Calculations on the Pd<sub>Si</sub> defect in Si<sub>2</sub>CN<sub>4</sub> [Aea2] with r²SCAN (remark: this charge state isn't settled) yield a closest palladium–nitrogen distance, charge state +2 of 1.95 Å and an off-center distance of the Pd dopant, charge state +2 of 0.36 Å. Calculations on interstitial Pd in InAl7N8 [Cm] (an ordered alloy) with r²SCAN yield a closest palladium–nitrogen distance, charge state +4 of 2.11 Å, a closest palladium–nitrogen distance, charge state +3 of 2.09 Å, a closest palladium–nitrogen distance, charge state +2 of 2.12 Å, a closest palladium–nitrogen distance, charge state +1 of 2.01 Å and a closest palladium–nitrogen distance, charge state 0 of 2.01 Å.